Calculated properties

Calculations on Re on Ga's site in wurtzite GaN [P63mc] (charge +1, spin 1/2, about Cs symmetry, nucleus: Ga with 4 N at 1.93 to 1.98 Å, 3.25 Å from the atom with the most spin, mean of 2 alike) with HSE06 (remark: the isotropic part lacks core polarization) yield a ⁶⁹Ga A-tensor eigenvalue of least magnitude of -8.23 MHz, a middle principal value of A(⁶⁹Ga) by magnitude of -8.72 MHz and a principal value of A(⁶⁹Ga) with the greatest magnitude of -9.96 MHz.